DFT results

The Mn_Mo + N_i defect complex in Mo (molybdenum) in Im-3m, cubic (108-site supercell, 2.16 Å apart, sharing 4 host neighbours, N beside 5 Mo) was studied in DFT-r2SCAN, where its nearest N–Mo separation equals 1.92 Å.